Calculated properties

compound, symmetry, method, result
Y4C7, P21/c, HSE06 hybrid DFT, calculated minimum vertical gap between the valence and conduction bands 0.65 eV; bandgap calculated with spin–orbit coupling (SOC) 0.27 eV
MgSc3ZrN5, Cm, HSE06 hybrid DFT, calculated minimum vertical gap between the valence and conduction bands 2.23 eV; bandgap calculated with spin–orbit coupling (SOC) 1.36 eV
La3AsTe3, R3c, HSE06 hybrid DFT, calculated minimum vertical gap between the valence and conduction bands 1.29 eV; bandgap calculated with spin–orbit coupling (SOC) 1.10 eV
CsNa2Th4Mg6P6N4F, I4/mmm, r2SCAN meta-GGA, calculated minimum vertical gap between the valence and conduction bands 1.76 eV
Ca4IrO6, R-3c, HSE06 hybrid DFT, calculated minimum vertical gap between the valence and conduction bands 1.34 eV
MgNb2O4, Pnnm, HSE06 hybrid DFT, calculated minimum vertical gap between the valence and conduction bands 2.24 eV; bandgap calculated with spin–orbit coupling (SOC) 2.16 eV
FeAlO3, R-3, HSE06 hybrid DFT, calculated minimum vertical gap between the valence and conduction bands 3.54 eV; crystallographic density Dx 4.67 g/cm³; formation energy with respect to competing phases 38 meV/atom
NaNbN2, I-42d, HSE06 hybrid DFT, calculated minimum vertical gap between the valence and conduction bands 3.58 eV; bandgap calculated with spin–orbit coupling (SOC) 3.42 eV
Li2TiSiO5, P4/nmm, HSE06 hybrid DFT, calculated minimum vertical gap between the valence and conduction bands 5.59 eV
Pb2TiO6, Pbcn, HSE06 hybrid DFT, calculated minimum vertical gap between the valence and conduction bands 2.15 eV
TaCoGe, F-43m, HSE06 hybrid DFT, calculated minimum vertical gap between the valence and conduction bands 2.28 eV
Ca4GeSi, P4/mmm, r2SCAN meta-GGA, calculated minimum vertical gap between the valence and conduction bands 0.77 eV